Computed values

crystal  space group  system  functional  result
0.68 µm AlInP₂ film with a doping density of 1 × 10^15 cm^-3  -  -  PBEsol  ΔE vs. binaries 10.8 meV/atom
Al₂Ba₂CaSi₂  #71  (010) facet  PBE  surface energy γ 0.23 J/m2
Rh3Ga3Ge4  Im-3m  -  r²SCAN  magnetic moment per atom 0.00 μB per atom
B₂Ir₃Th  #191  -  r²SCAN  ρ_calc 16.48 g cm⁻³; decomposition energy (negative if stable) 19 meV/atom; crystal binding energy relative to isolated atoms 7.33 eV per atom; DOS(EF) 0.36 per eV per atom